Simulation summary

ωB97M-V/SMD//B3LYP-D4 with no outer waters gives [Au(C<sub>2</sub>H<sub>3</sub>O<sub>2</sub>)(OH)(H<sub>2</sub>O)<sub>2</sub>]+ in water (square planar, singlet, ligand bound by 1 carboxyl O; ligand, in any protonation state: acetate) a HOMO energy of -11.116 eV, a LUMO energy (may be a diffuse state) of -1.675 eV, a continuum solvation energy of -329.4 kJ/mol and a dipole moment (about the center of mass) of 6.90 D.

ωB97M-V/SMD//B3LYP-D4 with no outer waters predicts that Ge(C<sub>6</sub>H<sub>5</sub>O)(OH)<sub>4</sub>⁻ (aq) (trigonal bipyramidal, singlet, ligand bound by 1 phenolic O; ligand, in any protonation state: phenolate) has a HOMO energy of -8.109 eV, a LUMO energy (may be a diffuse state) of 0.764 eV, a continuum solvation energy of -264.8 kJ/mol and a dipole moment (about the center of mass) of 6.35 D.

ωB97M-V/SMD//B3LYP-D4 with no outer waters predicts that As(C<sub>2</sub>O<sub>4</sub>)<sub>2</sub>(OH)<sub>2</sub>⁻ (aq) (octahedral, singlet, ligand bound by 4 carboxyl O; ligand, in any protonation state: oxalate) has a HOMO energy of -10.673 eV, a LUMO energy (may be a diffuse state) of 0.331 eV, a continuum solvation energy of -223.1 kJ/mol and a dipole moment (about the center of mass) of 8.38 D.

ωB97M-V/SMD//B3LYP-D4 with no outer waters predicts that aqueous [Co(C6H8N3O2)(H2O)3]⁺ (octahedral, quartet, ligand bound by 1 amine N, 1 carboxyl O and 1 ring N, protonated at ring N; ligand, in any protonation state: L-histidinate) has a HOMO energy of -8.943 eV, a LUMO energy (may be a diffuse state) of 0.577 eV, a continuum solvation energy of -373.4 kJ/mol and a dipole moment (about the center of mass) of 15.88 D.

ωB97M-V/SMD//B3LYP-D4 with no outer waters predicts that [Ti(H<sub>2</sub>PO<sub>4</sub>)(H<sub>2</sub>O)<sub>5</sub>]²⁺ dissolved in water (octahedral, doublet, ligand bound by 1 phosphoryl O, protonated at phosphoryl O ×2; ligand, in any protonation state: phosphate) has a HOMO energy of -9.498 eV, a LUMO energy (may be a diffuse state) of 0.135 eV, a continuum solvation energy of -1100.8 kJ/mol and a dipole moment (about the center of mass) of 28.01 D.

ωB97M-V/SMD//B3LYP-D4 with no outer waters predicts that [TeO<sub>2</sub>(HO<sub>2</sub>)<sub>2</sub>(OH)<sub>2</sub>]²⁻(aq) (octahedral, singlet, ligand bound by 2 O, protonated at O ×2; ligand, in any protonation state: peroxide) has a HOMO energy of -9.168 eV, a LUMO energy (may be a diffuse state) of 0.239 eV, a continuum solvation energy of -868.0 kJ/mol and a dipole moment (about the center of mass) of 5.43 D.

ωB97M-V/SMD//B3LYP-D4 with no outer waters predicts that [Sn(C<sub>2</sub>H<sub>8</sub>N<sub>2</sub>)(C<sub>2</sub>H<sub>9</sub>N<sub>2</sub>)(OH)]²⁺ dissolved in water (distorted seesaw, singlet, ligand bound by 3 amine N, protonated at amine N; ligand, in any protonation state: ethylenediamine) has a HOMO energy of -8.745 eV, a LUMO energy (may be a diffuse state) of 0.726 eV, a continuum solvation energy of -769.5 kJ/mol and a dipole moment (about the center of mass) of 7.78 D.

ωB97M-V/SMD//B3LYP-D4 with no outer waters predicts that [Ce(C<sub>8</sub>H<sub>4</sub>O<sub>4</sub>)(H<sub>2</sub>O)<sub>8</sub>]+ in water (tricapped trigonal prismatic, doublet, ligand bound by 1 carboxyl O; ligand, in any protonation state: phthalate) has a HOMO energy of -8.936 eV, a LUMO energy (may be a diffuse state) of 0.330 eV, a continuum solvation energy of -493.2 kJ/mol and a dipole moment (about the center of mass) of 24.18 D.